Computed values

Crystal, Symmetry, Case, Theory, Remark, Result
amorphous oxide with a metal composition of In:Ga:Zn = 3:2:1, -, "O atom (bonded to 2 In and 2 Ga at 2.04 to 2.23 Å), non-defective cell, melt-quench realization 7", r²SCAN, such values missed their lab check; a learned potential made the glass, C_Q (e²qQ/h) of ¹⁷O -2.23 MHz; quadrupolar asymmetry parameter η_Q 0.52
TiCl₄ on the Si-terminated (111) facet of TiSi₂ (C54 structure) after preadsorption of 8.8 CH₃ per nm², -, simulation cell of 1.36 nm² in the surface plane, optB88-vdW//rev-vdW-DF2, the same calculation in rev-vdW-DF2 missed its lab check on clean surfaces; the surface itself rearranges; an adsorbed state may be short-lived; may include a further rebuilding of the surface, ΔE_ads (negative for stable adsorption) -0.68 eV
Zr, No. 194, "F trapped at a vacancy, exposed to HF and H₂ at 1 bar each, equilibrium vacancy population, compound formation suppressed", r²SCAN, not checked against measurements, common logarithm of the equilibrium F-to-host atom ratio in solid solution at 100 °C -7.2; common logarithm of the equilibrium F-to-host atom ratio in solid solution at 400 °C -5.6; common logarithm of the equilibrium F-to-host atom ratio in solid solution at 800 °C -4.8
rutile TiO₂, No. 136, "gallium–vacancy complex (Ga_Ti–V_O), charge 0, spin 1/2, about C1 symmetry, nucleus: Ti with 6 O at 2.00 to 2.02 Å, with the most spin", r²SCAN on HSE06 geometries, "hardly checked against measurements for such a metal; the defect's images may have set the spin's place; much of the isotropic part may be the PAW potential's error; the orbital term is left out, and may be large; in a test radical the isotropic part was over 25% off the all-electron value", isotropic hyperfine parameter a for ⁴⁷Ti 8.38 MHz
amorphous oxide with a metal composition of In:Ga:Zn = 1:3:6, -, "O atom (bonded to 1 Ga and 3 Zn at 1.94 to 2.22 Å), non-defective cell, melt-quench realization 5", HSE06 on r²SCAN geometries, such values missed their lab check; a learned potential made the glass, C_Q (e²qQ/h) of ¹⁷O 3.27 MHz
homogeneous gas reaction in which Zr(CH₃)Cl₃ and Al(CH₃)₃ swap ligands to yield Zr(CH₃)₂Cl₂ and Al(CH₃)₂Cl, -, -, r²SCAN-D4//ωB97X-D3(BJ), not checked against measurements, reaction enthalpy ΔH_r (298 K) 26.4 kJ mol⁻¹
monoclinic ZrO2, P21/c, "Ga on Zr's site next to Ti on Zr's site, charge 0, spin 1/2, about C1 symmetry, nucleus: Ti with 7 O at 1.85 to 2.48 Å, part of the defect, 1.96 Å from the atom with the most spin", PBEsol on HSE06 geometries, "not checked against measurements; a lower, rearranged state exists", nuclear quadrupole coupling constant C_Q of ⁴⁷Ti 22.9 MHz
H_i near the interfaces of HfO₂ with a SiO₂ interlayer on Si(110), -, "d = 0.6 Å into Si from interface 1, upper SiO₂/Si(110) face, 1-fold Si coordination for q = +1, 1-fold for q = -1", HSE06, one site in one model; its depth differs with its charge; this method missed its lab check; includes rebonding, ΔQ = (Σ m_i ΔR_i²)^½ between charge states +1 and -1 10.5 amu^½ Å
reaction RhCl(CO)₂* → RhCl(CO)* + CO* on Si-terminated MnP-type RhSi(011) (b < a < c) with 12.6 Si per nm² preadsorbed, -, simulation cell of 1.58 nm² in the surface plane, RPBE//rev-vdW-DF2, "the search may have missed a lower arrangement of the layer; only an estimate, as no saddle converged", transition-state energy referenced to the vapour-phase reactant -0.82 eV; difference in gas-referenced transition-state energy between the covered and clean surfaces (covered − clean) 1.04 eV
ZrSi2, Cmcm, "C49 structure, axes c < a < b, in shear on (010) along [100], other stresses relaxed", r²SCAN, -, elastic strain energy per atom at a shear strain of 18.6% 178.7 meV/atom; elastic strain energy per atom at a shear strain of 19.2% 190.1 meV/atom; elastic strain energy per atom at a shear strain of 19.7% 196.3 meV/atom; elastic strain energy per atom at a shear strain of 20.1% 202.8 meV/atom; elastic strain energy per atom at a shear strain of 21% 215.1 meV/atom
ferroelectric orthorhombic HfO₂, -, "tungsten-on-hafnium substitution, charge 0, spin 1, about C1 symmetry, nucleus: Hf with 7 O at 2.04 to 2.25 Å, 3.51 Å from the atom with the most spin", r²SCAN on HSE06 geometries, the electron may be partly the host's own, spin density integrated over the atom's Voronoi cell 0.003 electrons
Ga_Si near the SiO₂/Al₀.₂₅Ga₀.₇₅N heterointerface on the polar faces, -, "1.2 Å into amorphous SiO₂ from interface 2 (N face, (0001̄), of Al₀.₂₅Ga₀.₇₅N), site bonded to 1 N + 3 O", HSE06, one site in one model; a metastable level; includes a wider rearrangement of the stack; involves a charge at which the stack's own anions bond to each other; this method missed its lab check, "trap energy E_T − E_V for the +1/0 transition, with respect to the Al₀.₂₅Ga₀.₇₅N valence band 2.23 eV; distance below the Al₀.₂₅Ga₀.₇₅N CBM of the Fermi level at which charge states +1 and 0 have equal formation energy 1.49 eV; +1/0 trap level above the valence band edge of amorphous SiO₂ 3.09 eV; (+1/0) charge transition level below the CBM of amorphous SiO₂ 4.39 eV"
GaAl₇N₈, No. 8, "silver-on-aluminum substitution, ordered alloy, Wyckoff position 2a, coordinated by 4 N at an average distance of 1.90 Å", HSE06, -, most positive stable charge state 1 e; lowest stable charge state -2 e
clean Mo(110) + 4.8 F/nm², -, "recoil ejection of MoF from the surface, outward-normal kick to the whole MoF group incl. shared ligands, 10 Mo-Mo, 1 Mo-F and 2 F-Mo bonds to the surface, Mo 1.37 Å below the highest atom, 0.84 nm² cell, 0 K", PBEsol on r²SCAN geometries, the same calculation in r2SCAN missed its lab check on differences between elements' cohesive energies, neutral MoF removal energy at frozen geometry 9.94 eV
bilayer of SnSSe (Se-Sn-S from the bottom) on SnSSe (S-Sn-Se from the bottom) sliding from AbC AcB to AbC BaC stacking, -, "stacking notation starts at the bottom, capitals mark anions", LDA, not checked against measurements; the LDA lacks long-range dispersion, interlayer binding energy E_b 12.75 meV Å⁻²
one He guest atom on free-standing monolayer 1H-MoSe₂ in which one Se of the top face is swapped for O, -, at the transition state for permeation, r²SCAN+rVV10, -, height h relative to the sheet's mid-plane (positive above) -0.66 Å; in-plane distance from the defect centre 1.74 Å; q_Bader(He) -0.11 e; nearest-neighbor distance from guest He to sheet Mo 1.87 Å; pore expansion (mean in-plane displacement of the nearest atoms away from the guest) 0.12 Å; maximum atomic displacement in the sheet 0.27 Å
distorted cubic TaN(100) without adsorbates, -, "surface Ta atom (bonded to 5 N, and to Cl and Mo of the adsorbate; 0.4 Å below the adsorbate-free surface's top heavy atom; one of 2 alike) beside intact adsorbed MoCl5, coverage = 0.65/nm2", r²SCAN ΔSCF on r²SCAN+rVV10 geometries, "its lab check passed, but had no case like this; the thin slab distorts; the surface is metastable, as it has a lower form; may be in another magnetic state; the slab is probably too thin, so it may be 0.4 eV off; its calibration, in a metal, may not carry over", "Ta 4f7/2 binding energy (referenced to the Fermi level, calibrated to one measured line) 24.11 eV"
amorphous oxide with a metal composition of In:Ga:Zn = 3:1:2, -, "O atom (bonded to 3 In and 1 Ga; 3.83 Å from the defect) at an O vacancy holding two H (charge 0; as two H on metals; the missing O was bonded to 1 In and 2 Zn; nearest metals Zn at 2.0 Å, In at 2.0 Å, Zn at 2.3 Å, In at 3.2 Å and Ga at 3.5 Å)", LAK on r²SCAN geometries, "such values missed their lab check; a learned potential made the glass; the sign means little, as η is near 1", C_Q (e²qQ/h) of ¹⁷O -2.61 MHz
"gallium zinc oxide (amorphous, 1 Ga per 2 Zn)", -, "O atom (bonded to 1 Ga and 3 Zn; 2.78 Å from the defect) at an O vacancy holding two H (charge 0; as two H on metals; the missing O was bonded to 1 Ga and 3 Zn; nearest metals Ga at 1.8 Å, Zn at 2.1 Å, Zn at 2.2 Å, Zn at 3.1 Å and Zn at 3.2 Å)", LAK on r²SCAN geometries, such values missed their lab check; a learned potential made the glass; includes a lasting rearrangement of the glass, C_Q (e²qQ/h) of ¹⁷O 3.05 MHz
α-cristobalite SiO2(101) with 4.9 Si-CH3 per nm², -, "Ru atom (in O4Ru; bonded to 4 O) of reacted RuO4 (turned into CH3O4Ru (with CH3 from the slab, on Si)), coverage 0.61 per nm²", PBEsol ΔSCF on r²SCAN+rVV10 geometries, "its lab check passed, but had no case like this; its calibration, in a metal, may not carry over; other products may be lower; less sure, as electrons probably drifted into a level that the hole pulls down; functionals disagree widely; less sure for a transition metal in a compound", "Ru 3d5/2 binding energy (referenced to the vacuum level of the adsorbate-free surface, calibrated to one measured line) 290.40 eV"
fourth transition state in the aqueous cleavage of the Si-Si bond of SiH(NH2)2-SiH3 (a cluster model of silicon-rich nitride) by water, -, "3 further explicit waters, in pure water, associative path; at this point: Si-Si breaks", ωB97M-V/SMD//B3LYP-D4, -, Wiberg bond index of the Si–Si bond to the leaving group 0.29; intrinsic atomic orbital partial charge on the central silicon atom 1.49 e; IAO atomic charge on the departing Si atom -0.24 e
Fe on Ga's site with added H near the interface of amorphous HfO2 on amorphous InGaZnO4, -, 2.9 Å into the amorphous InGaZnO4 from interface 1, HSE06, one site in one model; this method missed its lab check, "Fermi contact coupling of 57Fe at the atom carrying the most spin, charge state +1 -22.1 MHz"
P diffusion along the coincidence interface of Ir(111) with Si-terminated 3C-SiC(111), -, "matched at 4:3 surface cells, rotated by 30°, SiC strained by 1.9% and 1.9%", PBEsol, the same calculation in r2SCAN missed its lab check; an idealized interface, segregation energy referenced to the solute's lowest-energy site in bulk Ir (negative values favor segregation) -1.15 eV
zircon-type HfSiO₄, -, "nickel-on-hafnium substitution, ground-state structure at each charge state q", HSE06, the supercell may bias an open shell's anisotropy; not checked against measurements, "(0/-1) charge transition level above the VBM at -1.5% hydrostatic volume change 0.948 eV; (0/-1) charge transition level above the VBM at +1.5% hydrostatic volume change 1.178 eV; (0/-1) charge transition level above the VBM at -2% biaxial strain in the (001) plane 0.996 eV; (0/-1) charge transition level above the VBM at +2% biaxial strain in the (001) plane 1.148 eV; thermodynamic transition level (0/-1) relative to the valence band maximum, uniaxial stress along [100] giving -1% strain, energetically preferred orientation 1.055 eV; thermodynamic transition level (0/-1) relative to the valence band maximum, uniaxial stress along [100] giving +1% strain, energetically preferred orientation 1.090 eV"
S vacancy with added Cl near the interface of amorphous Al₂O₃ on monolayer MoS₂, -, "1L-MoS₂ side of interface 1, defect-interface separation 1.5 Å", TASK, one site in one model; one charge is only metastable; the same calculation in HSE06 missed its lab check, "Fermi level at the 0/-1 charge-state crossover, relative to the monolayer MoS₂ VBM 1.83 eV"
the gas-phase reaction HfCpCl3 + Si(OSiH3)3 → HfCpCl2 + SiCl(OSiH3)3, -, "second reactant: a molecular model of an E′ centre, which is a threefold Si with an unpaired electron; surface modeled: silica", ωB97X-D3(BJ), -, ΔS_rxn at 298 K and 1 bar -11.7 J/(mol K)
RuTi, No. 221, "silicon diffusing by the vacancy mechanism, Ru sublattice, paired with V_Ru, rich limits at the elemental references or the onset of spontaneous vacancy formation, other compounds not considered", r²SCAN, this method missed its lab check; a structure wasn't relaxed in its final electronic state; an upper bound; diffusion in real samples may be far faster, "E_a for diffusion, equilibrium c_v, Ru-rich 6.71 eV; E_a for diffusion, equilibrium c_v, Ti-rich 5.01 eV"
Al2SbAs, P-4m2, "interstitial N, an ordered alloy", r²SCAN+rVV10 with HSE06 band edges, "a lower state may be missing; spin-orbit coupling matters here, and is left out; a charge may not be stable", ε(-3/-2) − E_v 1.10 eV; E_c − ε(-3/-2) 0.23 eV
stepped W(110) surface with a single Zn adatom at a close-packed step, -, -, transition-state theory on r²SCAN+rVV10, this method missed its lab check on barriers; the slab's magnetism may be an artefact, per-path rate constant for interlayer hopping down the step at 25 °C 36000 s⁻¹; per-path rate constant for interlayer hopping down the step at 100 °C 1.3e+06 s⁻¹; per-path rate constant for interlayer hopping down the step at 250 °C 8.3e+07 s⁻¹; per-path rate constant for interlayer hopping down the step at 400 °C 8.2e+08 s⁻¹
ZnTe, F-43m, -, r²SCAN, -, separation between the tellurium atom and each of its 4 nearest zinc atoms 2.65 Å; radial force constant k_r between Te and each of its 4 nearest Zn neighbours 3.4 eV/Å²
C, No. 227, "oxygen–vacancy complex (O_C–V_C), charge +1, spin 1/2, about Cs symmetry, nucleus: C with 4 C at 1.53 to 1.55 Å, 2.42 Å from the atom with the most spin, mean of 2 alike, the lower in isotropic coupling's size of 2 such", HSE06, may be spin-contaminated, ¹³C Fermi contact term a 29.5 MHz; ¹³C anisotropic hyperfine parameter b (A∥ = a + 2b) 4.61 MHz; spin density integrated over the atom's Voronoi cell 0.035 electrons; atomic s spin population ρ_s (PAW sphere) 0.005 electrons; PAW-sphere p spin population of the atom 0.023 electrons
reaction IrCp(CO)2* + O* → Ir(cyclo[CCHCHCHCH])(CO)2* + OH* on Ir(111) precovered with 7.4 O per nm², -, simulation cell of 1.61 nm² in the surface plane, rev-vdW-DF2, this method missed its lab check on clean surfaces' barriers, transition-state energy relative to the separately adsorbed reactants 1.80 eV